PBEsol predicts that the chalcopyrite GaCuS2 (110) surface (7.5 Å slab) has a VBM depth below vacuum of 5.36 eV.

LDA predicts that Mg3Cd3S3Te2Se in P31m (remark: doubtful: it includes the strain energy of another functional's geometry) has a ΔHf of -0.80 eV/atom.

PET-OMAD-S (machine-learned potential) predicts that ordered W0.5Mo0.5N in P3m1 has a ΔHf of -0.28 eV/atom.

rVV10 gives tellurium-site arsenic (site 2 of 4) in MoTe2 in P21/m (dopant: As, 6.25%) a DOS near EF (about ±0.4 eV) of 0.376 states/eV per atom.